| compound | system | method | remark | log10 of the rate constant of desorption of the gaseous product in s⁻¹ (250 °C) |
|---|---|---|---|---|
| non-crystalline SiO2 with 4.1 surface OH groups per square nanometer | reaction O-H* + SiH4 → O-SiH3* + H2, surface cell area 1.45 nm², p = 10 Pa | transition-state theory on HSE06-D3(BJ)//r2SCAN+rVV10 | not checked against measurements; one patch of a glass that a learned potential made; the slab has a lower form | 12.2 |